CsSrF3 in P4/mbm, neutral F vacancy (4-fold site), 40-atom cell, from the pure elements by BLYP (remark: doubtful: it includes the strain energy of another functional's geometry) → formation energy E_f 7.3 eV
monoclinic HfSn3S2Se6 in P2/m, P_S defect, 1 in every 4 substituted by r2SCAN+D3(BJ) → substitution energy 2.2 eV
tetragonal TlAlPo2 in I4/mcm by GGA-PBEsol → B0 28 GPa
D022 TiAl3 in I4/mmm, Sc_Al defect (site 1 of 2), 1 in every 27 substituted by GGA-PBEsol → density of states within about 0.4 eV of the Fermi energy 0.508 states/eV per atom